With PBEsol, we obtain for Ti substituting for Ca in Bi2Ca3Sb (P63/mcm, #193) (x_Ti = 16.7%) (remark: doubtful) a net spin moment of the cell of 0.499 μB and a largest spin moment on one atom of 0.383 μB.
Calculations on a neutral Li interstitial defect in B4GaP5 (R3m, #160) (30-atom cell, μ_i = μ_i(pure element)) with optB86b-vdW (remark: doubtful: it includes the strain energy of another functional's geometry) yield a defect formation energy of 1.16 eV.